Computed values

1. amorphous HfO2 with 6.7 F per nm², C atom (bonded to 3 H and Ga; C-Ga 1.99 Å) of intact adsorbed GaMe3, coverage 0.84 per nm²: HSE06 ΔSCF on r2SCAN+rVV10 geometries (remark: its lab check passed, but had no case like this; one small patch, and a learned potential made the glass; the surface is metastable, as it has a lower form) core-level C 1s binding energy (from the vacuum level of the adsorbate-free surface, calibrated to one measured line) 289.21 eV